With r2SCAN, we obtain for the Mo₄O₁₁ (100) surface (space group P2₁/c) a surface energy per unit area of 0.66 J/m^2.